{"formula": "Ca1 H3 Ni1", "sg": "Pm-3m, cubic", "xc": "r2SCAN meta-GGA", "C_abs/V of a small sphere in water (400–700 nm) [μm²/μm³]": 24, "C_abs/V of a small sphere in water (700–1350 nm) [μm²/μm³]": 30}
{"formula": "In4 Sc1 Y3", "sg": "P4/mmm, tetragonal", "xc": "r2SCAN meta-GGA", "C_abs/V of a small sphere in water (400–700 nm) [μm²/μm³]": 15, "C_abs/V of a small sphere in water (700–1350 nm) [μm²/μm³]": 4.1}
{"formula": "Ga4 Ir1 La2 Zn3", "sg": "P-4m2, tetragonal", "xc": "r2SCAN meta-GGA", "C_abs/V of a small sphere in water (400–700 nm) [μm²/μm³]": 17, "C_abs/V of a small sphere in water (700–1350 nm) [μm²/μm³]": 5.3}
{"formula": "Ga3 Hf2 Zn3", "sg": "Pmmm, orthorhombic", "xc": "r2SCAN meta-GGA", "C_abs/V of a small sphere in water (400–700 nm) [μm²/μm³]": 9.2, "C_abs/V of a small sphere in water (700–1350 nm) [μm²/μm³]": 6.7}